Calculated properties

## (110) CsCl-type InLa surface in Pm3̄m
r2SCAN meta-GGA results
γ_surf: 0.83 J m-2

## B2 GaIr, face: (1 0 0)
r²SCAN, with faces that PET-OMat relaxed and DFT didn't results
energy of formation for a particle size of 5 nm, from surface slabs optimised solely by an ML potential: -0.312 eV per atom

## LiRu2Al3 in P4/mmm, (001) surface
r²SCAN+rVV10 results
γ_surf: 1.06 J m-2

## TmTe3 in Cmcm
rev-vdW-DF2 results
ρ_calc: 7.81 g cm⁻³
energy relative to the most stable decomposition products: -18 meV atom⁻¹
density of states at the Fermi energy: 0.25 per eV per atom